Task: estimate the r2SCAN result for an In atom (bonded to 6 O; 2.78 Å from the defect) at interstitial H (charge +1; as a hydroxyl; nearest metals Ga at 2.4 Å, Ga at 2.4 Å, Ga at 2.4 Å, In at 2.8 Å and In at 2.9 Å) in amorphous In-Ga oxide (In:Ga = 2:1) (remark: not checked against measurements; a learned potential made the glass; without the cell's charged background, about 0.2 eV higher per unit of positive charge; with the core hole its sign may differ).
Answer: initial-state ΔBE(In 1s) vs. the In mean in the defect-free film 0.34 eV and initial-state indium 1s core-electron binding energy minus that of the same atom without the defect 0.28 eV

Task: estimate the r2SCAN result for an In atom (with a share of the trapped electrons; neighbours O at 2.12, 2.13, 2.16 and 2.47 Å; nearest metal In at 3.07 Å; 1.64 Å from the defect) at an O vacancy (charge 0; the missing O was bonded to 3 In; nearest metals In at 1.6 Å, In at 2.0 Å, In at 2.1 Å, Zn at 3.6 Å and Zn at 3.6 Å) in amorphous In-Zn oxide (In:Zn = 2:1) (remark: not checked against measurements; a learned potential made the glass; with the core hole its sign may differ).
Answer: initial-state ΔBE(In 1s) vs. the In mean in the defect-free film 0.49 eV and initial-state indium 1s core-electron binding energy minus that of the same atom without the defect 0.65 eV